Calculated properties

formula & space group & method & result \\
\hline
Fe₂Y₃Si₄ & No. 12 & r2SCAN & normalized volume derivative of the magnetic moment, (V/M)(dM/dV) 1.46; incompressibility K 97.5 GPa \\
TlSb₃F₁₈ & No. 147 & r2SCAN+rVV10 & electron effective mass m* 1.20 mₑ \\
AlNiTa & No. 38 & r2SCAN & average Bader volume of Ta 16.5 Å3; average Bader volume of Ni 16.4 Å3; average Bader volume of Al 8.8 Å3 \\
GaPtRhSc & No. 119 & r2SCAN & average interband ε₂ between 800 and 2500 nm 18 \\